CuNi₃Co₆ (Amm2) by SevenNet-0 (machine-learned potential) => B0 164 GPa